DFT results

* cubic boron nitride, substitutional carbon on the nitrogen site paired with hydrogen at an interstitial site, charge -1, spin 1/2, about Cs symmetry, nucleus: N with 1 H at 1.04 Å and 3 B at 1.53 Å, 2.38 Å from the atom with the most spin: PBEsol on HSE06 geometries (remark: this charge is never the stable one; the sign means little, as η is near 1) CQ(¹⁴N) 0.40 MHz
* wurtzite aluminium nitride (#186), substitutional scandium on the aluminum site paired with substitutional zirconium on the aluminum site, charge -1, spin 1, about Cs symmetry, nucleus: N with 3 Al at 1.87 to 1.89 Å, 1 Sc at 2.13 Å and 1 Zr at 2.71 Å, 2.71 Å from the atom with the most spin: r2SCAN on HSE06 geometries CQ(¹⁴N) -1.21 MHz, net spin within the atom's Voronoi cell 0.068 electrons
* m-hafnium(IV) oxide, substitutional nitrogen on the oxygen site paired with substitutional yttrium on the hafnium site, charge -1, spin 1/2, on the O site with 4 Hf at a mean 2.20 Å, about C1 symmetry, nucleus: N with 3 Hf at 2.15 to 2.22 Å and 1 Y at 2.45 Å, part of the defect and with the most spin: r2SCAN on HSE06 geometries (remark: this charge is never the stable one) CQ(¹⁴N) 5.90 MHz, net spin within the atom's Voronoi cell 0.792 electrons
* sinoite (disilicon dinitride oxide), substitutional vanadium on the silicon site, charge -2, spin 3/2, about C1 symmetry, nucleus: N with 2 Si at 1.65 Å and 1 V at 2.05 Å, 2.05 Å from the atom with the most spin: r2SCAN on HSE06 geometries CQ(¹⁴N) 1.19 MHz, net spin within the atom's Voronoi cell 0.061 electrons
* hexagonal gallium mononitride, substitutional rhodium on the gallium site, charge -1, spin 3/2, about C3v symmetry, nucleus: N with 4 Ga at 1.95 to 1.96 Å, 3.24 Å from the atom with the most spin: r2SCAN on HSE06 geometries CQ(¹⁴N) 0.02 MHz, net spin within the atom's Voronoi cell 0.015 electrons
* beta-Si3N4 (P63/m), Pd on Si's site, charge -3, spin 1/2, about C1 symmetry, nucleus: N with 2 Si at 1.63 to 1.65 Å and 1 Pd at 2.01 Å, 2.01 Å from the atom with the most spin: r2SCAN on HSE06 geometries CQ(¹⁴N) -1.58 MHz, net spin within the atom's Voronoi cell 0.049 electrons
* alpha-aluminum(III) oxide, substitutional nitrogen on the oxygen site paired with substitutional zinc on the aluminum site, charge +1, spin 1/2, about C1 symmetry, nucleus: N with 1 O at 1.42 Å, 2 Al at 1.94 to 2.03 Å and 1 Zn at 2.22 Å, part of the defect and with the most spin: r2SCAN on HSE06 geometries (remark: this charge is never the stable one) CQ(¹⁴N) -7.46 MHz, net spin within the atom's Voronoi cell 0.689 electrons
* monoclinic gallium sesquioxide, substitutional lithium on the gallium site paired with substitutional nitrogen on the oxygen site, charge +1, spin 1, on the Ga site with 4 O at a mean 1.84 Å and the O site with 3 Ga at a mean 1.91 Å, about C1 symmetry, nucleus: N with 1 O at 1.27 Å, 1 Ga at 2.20 Å and 1 Li at 2.36 Å, part of the defect and with the most spin: r2SCAN on HSE06 geometries CQ(¹⁴N) 2.27 MHz, net spin within the atom's Voronoi cell 1.375 electrons